We ran r2SCAN+U on Ca3Fe2TiO8 (P21) and found that its spontaneous polarization P_s is 26.8 μC/cm2, its barrier height for polarisation switching, upper bound is 51.6 meV/atom, its polar well depth ΔE per atom (upper bound) is 51.6 meV/atom, its intrinsic coercive field E_c (upper bound) is 40.8 MV/cm and its energy difference ΔE (non-polar reference minus polar structure) is 51.6 meV/atom. When Mg2FeRuO6 (R3) is calculated with r2SCAN+U, the spontaneous polarization P_s is 84.7 μC/cm2, the barrier height for polarisation switching, upper bound is 88.3 meV/atom, the polar well depth ΔE per atom (upper bound) is 58.7 meV/atom, the intrinsic coercive field E_c (upper bound) is 62.0 MV/cm and the energy difference ΔE (non-polar reference minus polar structure) is 58.7 meV/atom. When β-Cu2P2O7 (C2/m) is calculated with DFT (r2SCAN), the spontaneous polarization P_s is 0.0 μC/cm2. We ran DFT (r2SCAN) on CuGaCl4 (Pna21) and found that its spontaneous polarization P_s is 32.4 μC/cm2, its barrier height for polarisation switching, upper bound is 96.5 meV/atom, its polar well depth ΔE per atom (upper bound) is 96.5 meV/atom, its intrinsic coercive field E_c (upper bound) is 32.9 MV/cm and its energy difference ΔE (non-polar reference minus polar structure) is 96.5 meV/atom. We ran DFT (r2SCAN) on Hg2ZnS3 (Cmc21) and found that its spontaneous polarization P_s is 55.3 μC/cm2, its barrier height for polarisation switching, upper bound is 122 meV/atom, its polar well depth ΔE per atom (upper bound) is 122 meV/atom, its intrinsic coercive field E_c (upper bound) is 23.2 MV/cm and its energy difference ΔE (non-polar reference minus polar structure) is 122 meV/atom. We ran DFT (r2SCAN) on Mg2GaVN4 (Pmn21) and found that its spontaneous polarization P_s is 125 μC/cm2, its barrier height for polarisation switching, upper bound is 135 meV/atom, its polar well depth ΔE per atom (upper bound) is 135 meV/atom, its intrinsic coercive field E_c (upper bound) is 29.7 MV/cm and its energy difference ΔE (non-polar reference minus polar structure) is 135 meV/atom. When Ca2ZnCrN4 (Pmn21) is calculated with DFT (r2SCAN), the spontaneous polarization P_s is 11.9 μC/cm2, the barrier height for polarisation switching, upper bound is 1.5 meV/atom, the polar well depth ΔE per atom (upper bound) is 1.5 meV/atom, the intrinsic coercive field E_c (upper bound) is 2.3 MV/cm and the energy difference ΔE (non-polar reference minus polar structure) is 1.5 meV/atom. When Ca2Fe2O5 (Ima2) is calculated with r2SCAN+U, the spontaneous polarization P_s is 40.6 μC/cm2, the barrier height for polarisation switching, upper bound is 71.8 meV/atom, the polar well depth ΔE per atom (upper bound) is 71.8 meV/atom, the intrinsic coercive field E_c (upper bound) is 36.2 MV/cm and the energy difference ΔE (non-polar reference minus polar structure) is 71.8 meV/atom.